DFT results

r2SCAN+rVV10 run on C8H10O5 (P2_1) finished: elastic modulus c46 = -2.7 GPa
DFT-r2SCAN run on Sc2Fe5C4 (Fmmm) finished: ε1 at 633 nm = 6.5, ε2 at 633 nm = 22
DFT-r2SCAN run on Rb3Fe2H9 (P6_3/mmc) finished: formation energy from the elements = -0.13 eV/atom
DFT-r2SCAN run on BaHfGeO5 (C2/c) (remark: elastically unstable) finished: ρ = 6.54 g/cm3
DFT-r2SCAN run on Hf5CuSb3 (P63/mcm) finished: Sb 5p orbital occupancy per atom = 3.5, occupied Sb 5p band center relative to the Fermi level = -4.13 eV
DFT-r2SCAN run on CoPtSn4 (P4/mmm) finished: elastic modulus c11 = 155 GPa, elastic modulus c12 = 82.5 GPa, elastic modulus c13 = 77.5 GPa, elastic modulus c33 = 171 GPa, elastic modulus c44 = 35.1 GPa, elastic modulus c66 = 46.4 GPa
r2SCAN+rVV10 run on RbNa3Au2Sb2 (Pm) finished: average volume per atom = 28.3 Å³ per atom
r2SCAN+rVV10 run on FrRbTl2Cl8 (I-4) finished: electric field gradient Vzz at Fr = 1.29 ×10²¹ V/m², francium electric field gradient (EFG) asymmetry parameter = 0.00, electric field gradient Vzz at Rb = 0.30 ×10²¹ V/m², rubidium electric field gradient (EFG) asymmetry parameter = 0.00, absolute value of the nuclear quadrupole coupling constant of rubidium = 0.982 MHz, highest nuclear quadrupole resonance frequency of rubidium = 0.491 MHz
DFT-r2SCAN run on FeNi5Pd2 (I4/mmm) finished: absorptive part of the interband relative permittivity at 0.5 eV = 80, absorptive part of the interband relative permittivity at 0.75 eV = 65, absorptive part of the interband relative permittivity at 1 eV = 51, absorptive part of the interband relative permittivity at 1.25 eV = 43, absorptive part of the interband relative permittivity at 1.5 eV = 36, absorptive part of the interband relative permittivity at 2 eV = 22
DFT-r2SCAN run on HfPdAl (Pnma) finished: g(EF) = 0.56 per eV per atom
DFT-r2SCAN run on MgMnGe (P4/nmm) finished: mean net atomic charge of Mg from Bader analysis = 1.58 e, mean net atomic charge of Mn from Bader analysis = 0.28 e, mean net atomic charge of Ge from Bader analysis = -1.86 e
r2SCAN+rVV10 run on Cs2RbGaSb2 (Ibam) finished: Cs 5p orbital occupancy per atom = 6.0, band center ε_5p − E_VBM of occupied Cs states = -9.74 eV, Rb 4p orbital occupancy per atom = 6.0, band center ε_4p − E_VBM of occupied Rb states = -12.42 eV, Ga 4s orbital occupancy per atom = 1.2, band center ε_4s − E_VBM of occupied Ga states = -5.98 eV